At the r2SCAN meta-GGA level, TiSi2O6 [#5] shows a Si–neighbour distance averaged over the 4 closest atoms of 1.621 Å and a Ti–neighbour distance averaged over the 4 closest atoms of 1.809 Å.

At the r2SCAN meta-GGA level, SnSi5N8 [#6] shows a Si–neighbour distance averaged over the 4 closest atoms of 1.753 Å.

According to r2SCAN meta-GGA, Ge2SnSi5 [#8] has a Si–neighbour distance averaged over the 4 closest atoms of 2.419 Å and a Sn–neighbour distance averaged over the 4 closest atoms of 2.566 Å.

At the r2SCAN meta-GGA level, Sn2SiGe [Imm2] shows a Si–neighbour distance averaged over the 4 closest atoms of 2.561 Å.

At the r2SCAN meta-GGA level, y-yttrium disilicate shows a Si–neighbour distance averaged over the 4 closest atoms of 1.627 Å.

According to r2SCAN+rVV10, SnSiSe3 [P21/c] has a Si–neighbour distance averaged over the 4 closest atoms of 2.286 Å.

At the r2SCAN meta-GGA level, K2In2Si3GeO12 [#1] shows a Si–neighbour distance averaged over the 4 closest atoms of 1.639 Å.

At the r2SCAN meta-GGA level, silica [#5] shows a Si–neighbour distance averaged over the 4 closest atoms of 1.611 Å.